Simulation summary

Calculations on the Hf_i defect in monoclinic hafnium dioxide (net magnetization 0 μB (q = +2), 1 μB (q = +1)) with HISS (remark: a lower electronic state was found; such values missed their lab check) yield an E(q = +2, Req of q = +1) − E(q = +2, Req of q = +2) of 0.85 eV, a Huang-Rhys parameter for charge state +2, from the relaxed geometry of charge state +1 of 24, an effective mode energy in charge state +2, one-dimensional +2/+1 configuration coordinate of 28 meV, an E(q = +1, Req of q = +2) − E(q = +1, Req of q = +1) of 0.83 eV, a Huang-Rhys parameter for charge state +1, from the relaxed geometry of charge state +2 of 23 and an effective mode energy in charge state +1, one-dimensional +2/+1 configuration coordinate of 28 meV.